Q: What does r2SCAN ΔSCF on r2SCAN+rVV10 geometries give for a Ti atom (in C9H21O3Ti; bonded to 3 O, and to 3 O of the surface) of the adsorbed product of the step O-H* + Ti(OiPr)4 → O-Ti(OiPr)3* + iPrOH on amorphous Ta2O5 with 4.7 OH per nm² (coverage 0.79 per nm²) (remark: its lab check passed, but had no case like this; one small patch, and a learned potential made the glass; the surface is metastable, as it has a lower form; its calibration, in a metal, may not carry over; the product may have lower forms; less sure for a transition metal in a compound)?
A: The Ti 2p3/2 core-level binding energy (CLBE, from the surface's pre-adsorption vacuum level, aligned to one measured peak) is 462.38 eV.